| Crystal | Symmetry | System | Method | Result |
|---|---|---|---|---|
| H₆Cu₃ZnO₆Cl₂ | #164 | neutral vacant O site, 36-atom supercell | vdW-DF2 | total magnetization of the cell 4.003 μ_B; maximum spin magnetic moment on a single atom 0.624 μ_B |
| SrCuBiSe3 | P-1 | - | hybrid DFT (HSE06) | computed widest band gap in the vicinity of the Fermi level 1.496 eV; computed HOMO-LUMO energy gap ΔEHL 1.496 eV |